* Ru3CuAl4 in P4/mmm, V_{Ru}[0] (site 1 of 3), relative to the pure elements, supercell of 32 atoms: PBEsol E_f 1.38 eV
* ScCoCuIn in F-43m, neutral Co-on-Sc antisite, 32-atom cell, from the pure elements: r2SCAN E_f 2.21 eV
* In4AsSb3 in Pmm2, neutral H interstitial, 32-atom cell, from the pure elements: r²SCAN+D3(BJ)+SOC (remark: doubtful: it includes the strain energy of another functional's geometry) E_f 1.47 eV
* K2Li2SeTe in P4mm, neutral Te-on-Se antisite, 48-atom cell, from the pure elements: PET-OMat-S+D3(BJ) (machine-learned potential) E_f 0.45 eV
* ordered InGaS0.5Te2.5 in Cm, V_{In}[0] (next to 1 S and 3 Te), relative to the pure elements, supercell of 30 atoms: SG4 (remark: doubtful: it includes the strain energy of another functional's geometry) E_f 1.34 eV
* Cr2TiO4 in Fddd, neutral Cr vacancy, 28-atom cell, from the pure elements: r²SCAN+rVV10 (remark: doubtful: it relaxed to a cell whose proportions differ from the given one's by over 8%) E_f 1.71 eV
* Sc5Al3N8 in P4mm, neutral Sc vacancy (site 1 of 4), 32-atom cell, from the pure elements: optB88-vdW (remark: doubtful: it includes the strain energy of another functional's geometry) E_f 9.03 eV
* Ba2SrPt7B2 in C2/m, neutral B vacancy, 36-atom cell, from the pure elements: BEEF-vdW (remark: doubtful: it includes the strain energy of another functional's geometry) E_f 0.82 eV
* ScRh3C in Pm-3m, B_{i}[0], relative to the pure elements, supercell of 35 atoms: r²SCAN+D3(BJ)-ATM E_f 1.70 eV
* SiGe in P21/m, neutral Ge vacancy (site 1 of 3), 48-atom cell, Ge-rich: PBEsol E_f 3.50 eV
* Ga6P5Sb in P3m1, V_{Sb}[0], relative to the pure elements, supercell of 48 atoms: WC (remark: doubtful: it includes the strain energy of another functional's geometry) E_f 1.22 eV
* CaRuGa2 in R-3m, V_{Ru}[0], relative to the pure elements, supercell of 32 atoms: r2SCAN E_f 0.78 eV
* NbVC in P3m1, Nb_{V}[0] (site 2 of 3), relative to the pure elements, supercell of 36 atoms: r²SCAN-L (remark: doubtful: it includes the strain energy of another functional's geometry) E_f -0.02 eV
* Ti2PdSi2 in P4/mbm, V_{Ti}[0], relative to the pure elements, supercell of 30 atoms: PET-OMat-S (machine-learned potential) E_f 2.46 eV
* PbCdSn2Se4 in Pm, Sn_{i}[0], relative to the pure elements, supercell of 32 atoms: HSE06 (remark: doubtful: it includes the strain energy of another functional's geometry) E_f 1.29 eV
* Co3CuAl4 in P4/mmm, V_{Co}[0] (site 2 of 2), relative to the pure elements, supercell of 32 atoms: LAK (remark: doubtful: it includes the strain energy of another functional's geometry) E_f 1.09 eV
* CaMnAsH in P4/nmm, V_{H}[0], relative to the pure elements, supercell of 32 atoms: MACE-MPA-0 (machine-learned potential) E_f 0.76 eV
* Y2Au2Si3 in P21/m, neutral Si vacancy (3-fold site), 28-atom cell, from the pure elements: HSE06 (remark: doubtful: it includes the strain energy of another functional's geometry) E_f 1.26 eV
* Ti2MnRh2CuGa2 in P-4m2, Mn_{Rh}[0] (8-fold site), relative to the pure elements, supercell of 32 atoms: SevenNet-0 (machine-learned potential) E_f 1.16 eV
* CaH2F4 in Fddd, neutral F vacancy, 28-atom cell, from the pure elements: MS0 (remark: doubtful: it includes the strain energy of another functional's geometry) E_f 6.10 eV
* ordered WS0.5Se1.5 in Imm2, W_{i}[0], relative to the pure elements, supercell of 24 atoms: r²SCAN+rVV10 (remark: doubtful: the cells may differ in a second way, such as a distortion that only some of them made, so their differences needn't come from the stated change) E_f 4.63 eV
* Ga6PAs5 in P-4m2, P_{As}[0] (site 2 of 3), relative to the pure elements, supercell of 24 atoms: SCAN (remark: doubtful: it includes the strain energy of another functional's geometry) E_f -0.11 eV
* Ca2AgGa3Al4 in P-4m2, Ag_{Ca}[0], relative to the pure elements, supercell of 30 atoms: r²SCAN+SOC (remark: doubtful: it includes the strain energy of another functional's geometry) E_f 2.59 eV
* Sc2IrCo3 in R-3m, V_{Sc}[0], relative to the pure elements, supercell of 24 atoms: PET-OMat-S (machine-learned potential) E_f 3.05 eV